Simulation summary

triclinic HfAgLiBa$_2$S$_5$ (space group P-1) | WC (remark: doubtful: it includes the strain energy of another functional's geometry) | enthalpy of formation: -1.59 eV/atom
stibnite Sb$_2$S$_3$ (space group Pnma), Si$_{Sb}$ defect (3-fold site), 1-in-16 replacement | BEEF-vdW | total spin moment m$_s$ of the cell: 0.999 Bohr magnetons | maximum site-projected spin moment: 0.242 Bohr magnetons
monoclinic Cu$_2$Pt$_7$Ca$_3$ (space group C2/m), neutral Cu$_{Pt}$ defect (6-fold site), 36 atoms per supercell, pure elements as reference | MS1 (remark: doubtful: it includes the strain energy of another functional's geometry) | E$_{form}$: 0.80 eV
cubic Al$_2$Sc$_6$N (space group Fm-3m), Pb$_{Al}$ defect, 1-in-8 replacement | r2SCAN+rVV10 | substitution energy: -0.35 eV
orthorhombic Cs$_3$H$_2$F (space group Immm), (001) facet, film thickness 19.6 Å | HISS+SOC (remark: doubtful: it includes the strain energy of another functional's geometry) | surface energy: 0.22 J/m^2
orthorhombic Al$_2$AuZr (space group Cmcm), (100) facet, film thickness 10.2 Å | PET-OMat-S (machine-learned potential) | surface energy: 1.52 J/m^2
MgHgZn2Se3S (space group Cm) | GGA-PBEsol | effective mass of electrons: 0.10 m₀
tetragonal ordered Sr$_{0.5}$Ca$_{0.5}$O (space group P4/mmm), (110) facet, film thickness 22.3 Å | HSE | average nearest-neighbor distance ⟨d$_{NN}$⟩: 2.454 angstrom | vertical distance between the film's topmost and bottommost nuclei: 20.11 angstrom | minimum nearest-neighbour distance: 2.313 angstrom
trigonal Sm$_2$CN$_2$O$_2$ (space group P-3m1) | TM | magnetic moment: 1.43 μB/atom
tetragonal W$_3$Si$_4$ (space group I4/mmm), (100) facet, film thickness 4.8 Å | r²SCAN | average nearest-neighbor distance ⟨d$_{NN}$⟩: 2.516 angstrom | vertical distance between the film's topmost and bottommost nuclei: 3.380 angstrom | minimum nearest-neighbour distance: 2.404 angstrom
Sc2N (space group R-3m), (11-20) surface, 4.8 Å film | HSE | E$_{vac}$ − E$_F$: 3.15 eV
tetragonal Zr$_3$S (space group I-4) | PET-OMat-S (machine-learned potential) | elastic stiffness coefficient c$_{44}$: 50.81 GPa | Poisson's ratio (Hill): 0.298 | polycrystalline longitudinal sound velocity: 5.338 km/s | v$_t$ (polycrystal): 2.862 km/s | Θ$_D$ (elastic): 353.7 K
rhombohedral Cu$_2$NiSr (space group R3m), (11-20) facet, film thickness 4.1 Å | r²SCAN | average nearest-neighbor distance ⟨d$_{NN}$⟩: 2.447 angstrom | vertical distance between the film's topmost and bottommost nuclei: 2.147 angstrom | minimum nearest-neighbour distance: 2.295 angstrom
Ba2LaPd4Sn3 (space group P-4m2), neutral Sn interstitial, 30-atom cell | HSE | near-Fermi-level density of states (DOS, window half-width ≈ 0.4 eV): 0.444 states/eV per atom
monoclinic ordered Cs$_{0.5}$Rb$_{0.5}$KPtTe$_2$ (space group C2) | DFT-LDA | theoretical E$_{gap}$: 0.79 eV
Pt$_3$Se$_4$Te$_2$, Bi$_{Pt}$ defect (next to 3 Se and 3 Te) in a sheet, 1-in-9 replacement | GGA-PBEsol (remark: doubtful) | EA: 4.72 eV
monoclinic Mo$_4$TaS$_{10}$ (space group Cm), sheet, 1L | SG4 | E$_{vac}$ − E$_F$: 5.69 eV
Hf2ZrTi5N8 (space group R3m) | r²SCAN | enthalpy of formation: -1.89 eV/atom
tetragonal ordered LaPd$_2$Ge$_{1.5}$Si$_{0.5}$ (space group P-4m2), neutral V$_{Ge}$ defect (5-fold site), 30 atoms per supercell, pure elements as reference | r2SCAN+SOC (remark: doubtful: it includes the strain energy of another functional's geometry) | E$_{form}$: 2.44 eV
cubic ordered Ba$_{0.25}$Sr$_{0.75}$O (space group Pm-3m), P$_{O}$ defect (next to 6 Sr), 1-in-16 replacement | BEEF-vdW | total spin moment m$_s$ of the cell: 0.998 Bohr magnetons
orthorhombic Sn$_2$InBr$_5$ (space group Fmmm), Zn$_{In}$ defect, 1-in-4 replacement | r²SCAN (remark: doubtful) | total spin moment m$_s$ of the cell: 1.003 Bohr magnetons
triclinic Ga$_3$Cu$_8$Ca$_3$ (space group P-1), neutral Ga$_{Cu}$ defect (next to 3 Ca, 3 Cu and 4 Ga), 28 atoms per supercell, pure elements as reference | r²SCAN | E$_{form}$: -0.23 eV
monoclinic Mn$_2$ScYCSi$_2$ (space group Cm) | GGA-PBEsol (remark: without LO-TO splitting) | highest Γ-point phonon frequency: 793 cm⁻¹
trigonal GeI$_2$ (space group P-3m1), sheet, 1L | HSE12s | ionization potential: 6.37 eV